Simulation summary

ordered Bi2Se0.5S2.5 (C2/m) by HSE06 → calculated least direct gap 1.05 eV
TlCu4Se3(102) (P4/mmm) by r2SCAN → work function 4.88 eV